Computed values

optB88-vdW//rev-vdW-DF2 run on elementary step Al(CH3)3* → Al(CH3)2* + CH3* over Al/Ni-terminated NiAl(110) at an iPr-dad precoverage of 1.2 per nm², 1.64 nm² cell, iPr-dad: 1,4-diisopropyl-1,4-diazabutadiene (remark: the same calculation in rev-vdW-DF2 missed its lab check on clean surfaces' barriers; the clean surface's cell may differ in width) finished: change in transition-state energy from the clean surface, with both energies relative to the gas = -0.14 eV
r2SCAN run on V2N in P-31m, Zn_i (remark: not checked against measurements) finished: Zn defect formation energy (reference: elemental bulk Zn) = 5.22 eV
optB88-vdW//rev-vdW-DF2 run on NH2/Rh(111) (methylcyclopentadienyl precoverage 1.9 nm⁻²), surface cell area 1.57 nm² (remark: the same calculation in rev-vdW-DF2 missed its lab check on clean surfaces) finished: formation energy relative to NH3(g) and H2(g) = -0.33 eV
RPBE//rev-vdW-DF2 run on SiH2Cl2* → SiHCl2* + H* step on a CoSi(100) slab with Co/Si termination and 2.6 acac per nm² already adsorbed, 1.56 nm² cell, acac: acetylacetonate (remark: it may split as it lands; the reactant is unbound in this method, so this means little) finished: reaction barrier measured from the adsorbed reactant = 1.11 eV